Q: What does r2SCAN+rVV10 give for the reaction O-BCl2* + H2O + H2O → O-BCl(OH)* + HCl + H2O (co-reactant's ligand exchange; following O-H* + BCl3 → O-BCl2* + HCl; the grafted B is bonded to one O of the surface) on α-cristobalite SiO$_{2}$(101) surface with a single-silanol density of 4.9 nm⁻² (A = 1.63 nm² per surface cell)?
A: The R(H-O) in the transition-state geometry, new bond is 0.98 angstrom, the R(H-Cl) in the transition-state geometry, new bond is 1.78 angstrom, the R(B-O) in the transition-state geometry, new bond is 1.40 angstrom, the TS bond length of the shorter of the two O–H bonds that are cleaved is 1.07 angstrom, the R(O-H) in the transition-state geometry, longer of the two bonds broken is 1.91 angstrom and the d(B–Cl) at the TS (bond cleaved) is 2.30 angstrom.